Calculated properties

Q: What does r2SCAN meta-GGA give for Ca2In2I3Cl3 (space group Cm, monoclinic)?
A: The highest zone-centre vibration of the computed cell is 215.5 cm⁻¹ and the energy of mixing from CaInCl3 and CaInI3 in the Cmcm structure is 6.058 meV/atom.

Q: What does HSE06 hybrid DFT give for barium hexafluorosilicate (space group R-3, rhombohedral)?
A: The computed band gap is 9.9 eV.

Measurements on CaTe (B1, Fm-3m) find a density of 4.33 g/cm³.
Task: estimate the r2SCAN meta-GGA result for calcium telluride (space group P63/mmc, hexagonal).
Answer: density 3.478 g/cm³, mean distance to the nearest neighbour 3.120 Å and mean distance from Ca to its 4 nearest neighbours 3.131 Å

Task: estimate the r2SCAN meta-GGA result for Ti6PdSn (space group Pm-3) (remark: without LO-TO splitting).
Answer: top optical phonon 328 cm⁻¹

Q: What does PET-MAD-S 1.6 (machine-learned potential) give for SrMgGaGe2 (space group I-4m2, tetragonal)?
A: The elastic constant C44 is 15.43 GPa, the Poisson's ratio (Hill average) is 0.302, the longitudinal speed of sound in a polycrystal is 4.090 km/s, the transverse speed of sound in a polycrystal is 2.177 km/s and the elastic Debye temperature is 256.9 K.

Q: What does r2SCAN meta-GGA give for MgAl2Se4 (space group I-42m) (+3% biaxial strain in the (001) plane, other dimensions held)?
A: The mean distance to the nearest neighbour is 2.463 Å, the shortest distance from Mg to its first shell of neighbours is 2.597 Å and the longest distance from Mg to its first shell of neighbours is 2.597 Å.

Q: What does GGA-PBEsol give for ordered Ge0.1Si0.9 (space group R3m, rhombohedral) (remark: without LO-TO splitting)?
A: The top optical phonon is 502 cm⁻¹.

Task: estimate the r2SCAN+SOC result for Zr3Cu2 (space group I4/mmm, tetragonal) (4 GPa).
Answer: density of states within about 0.2 eV of the Fermi level 0.711 states/eV per atom

Q: What does GGA-PBEsol give for SrAuAs (space group P-6m2)?
A: The lowest optical phonon at the zone centre (negative if imaginary) is 54.43 cm⁻¹.

Q: What does GGA-PBEsol give for ScInAl2N4 (space group C2/m, monoclinic) (6 GPa) (remark: without LO-TO splitting)?
A: The top optical phonon is 674 cm⁻¹.

Task: estimate the MACE-MPA-0 (machine-learned potential) result for TiW2Pt2Al3 (space group P4mm, tetragonal).
Answer: shear modulus (Hill average) 33.49 GPa, Young's modulus (Hill average) 94.80 GPa, elastic constant C11 183.1 GPa, elastic constant C12 178.9 GPa, elastic constant C13 168.1 GPa and elastic constant C33 338.6 GPa

Task: estimate the r2SCAN meta-GGA result for Pb2Sn2Se2TeS (space group Pmm2, orthorhombic).
Answer: energy of formation -0.5 eV per atom

Task: estimate the GGA-PBEsol result for CdHgZn2Te4 (space group Amm2, orthorhombic).
Answer: bulk modulus 46 GPa

Task: estimate the SevenNet-l3i5 (machine-learned potential) result for NiAu7 (space group Fm-3m, cubic).
Answer: shear modulus (Hill average) 18.28 GPa, Young's modulus (Hill average) 52.83 GPa, elastic constant C11 179.9 GPa, elastic constant C12 151.4 GPa, elastic constant C44 21.59 GPa and Poisson's ratio (Hill average) 0.445

Task: estimate the r2SCAN meta-GGA result for NiIr2 (space group P-3m1, trigonal).
Answer: density 18.61 g/cm³, mean distance to the nearest neighbour 2.577 Å, lattice constant a 2.680 Å, lattice constant c 6.356 Å and mean distance from the Ni site to its 12 nearest neighbours 2.628 Å

Task: estimate the DFT-LDA result for HfZrS2Te2 (space group P3m1, trigonal).
Answer: density of states within about 0.2 eV of the Fermi level 0.284 states/eV per atom

Q: What does GGA-PBEsol give for MgCu2SnSeTe3 (space group Cm)?
A: The lowest optical phonon at the zone centre (negative if imaginary) is 44.31 cm⁻¹.

Q: What does r2SCAN meta-GGA give for Heusler HfPd2Sn?
A: The energy of formation is -0.7 eV per atom.

Q: What does r2SCAN meta-GGA give for CdSn3S4 (space group P4/mmm, tetragonal)?
A: The energy of formation is -0.5 eV per atom.

Q: What does MACE-MPA-0 (machine-learned potential) give for SrNi2Al9 (space group P6/mmm)?
A: The volume is 18 Å³ per atom.

Q: What does GGA-PBEsol give for SrCe3Hg4 (space group Im-3m)?
A: The volume is 27 Å³ per atom.

Q: What does r2SCAN meta-GGA give for Rb3LaBr6 (space group R-3, rhombohedral)?
A: The static permittivity is 6.

Task: estimate the r2SCAN meta-GGA result for K2CaI2Br2 (space group Cm, monoclinic) (remark: doubtful).
Answer: mean electron mass 0.78 electron masses

Task: estimate the HSE06 hybrid DFT result for Al8C2S7O (space group Cm, monoclinic).
Answer: highest zone-centre vibration of the computed cell 762.2 cm⁻¹

Q: What does GGA-PBEsol give for cesium hexafluoroiodate(V) (space group R-3m, rhombohedral) (remark: without LO-TO splitting)?
A: The top optical phonon is 559 cm⁻¹.

Task: estimate the GGA-PBEsol result for RhPdO2 (space group R-3m) (-3% uniaxial strain along [11-20]).
Answer: lowest optical phonon at the zone centre (negative if imaginary) 143.0 cm⁻¹

Task: estimate the GGA-PBEsol result for Ba2ErPO6 (space group Fm-3m) (+1.6% uniaxial strain along [110]).
Answer: net moment 0.3 μB per atom

Task: estimate the r2SCAN meta-GGA result for SrCuIn2Sn (space group I4mm, tetragonal).
Answer: resistivity at 300 K 14 μΩ cm

Task: estimate the r2SCAN meta-GGA result for K2BaTa2O7 (space group I4/mmm) (at 4 GPa) (remark: without LO-TO splitting).
Answer: top optical phonon 837 cm⁻¹

Q: What does rev-vdW-DF2 give for InAl3Sb4 (space group P3m1)?
A: The energy of formation is -0.2 eV per atom.

Task: estimate the r2SCAN meta-GGA result for Fe2BiSbO8 (space group Immm) (+2.4% uniaxial strain along [100]) (remark: without LO-TO splitting).
Answer: top optical phonon 701 cm⁻¹

Task: estimate the r2SCAN meta-GGA result for Sc2S (space group P-3m1, trigonal) (uniaxially strained by +2.4% along [1-100]).
Answer: volume 21 Å³ per atom